freestanding Hf<sub>0.5</sub>Zr<sub>0.5</sub>O<sub>2</sub> membrane with (001) faces and 6 cation layers, derived from the monoclinic P21/c polymorph, Hf and Zr in alternate planes, 2×1 cell, bare, doped with 1 Si for Hf per 53 Å² cell, dopants in the middle layers by r²SCAN+rVV10 (remark: not checked against measurements) → solution energy with α-cristobalite consumed and monoclinic HfO<sub>2</sub> released 1.073 eV per Si